Simulation summary

Within DFT-r2SCAN, ScNb₂C₃ (No. 62) (anion: C) is found to have a reaction energy for hydrolysis to CH₄ of -3.23 eV per H₂O.
Sc₈C₃OS₄ (No. 166) (anion: C) was studied in DFT-r2SCAN, where its reaction energy for hydrolysis to CH₄ equals -3.18 eV per H₂O.